| compound | symmetry | case | method | remark | result |
|---|---|---|---|---|---|
| C12H4Cl4S4 | P21/c | at 3 GPa | rVV10 | - | computed smallest direct gap 2.077 eV |
| Li1 Rh1 Si1 Zr1 | F-43m | - | LDA | without LO-TO splitting | highest zone-center phonon 437 cm-1 |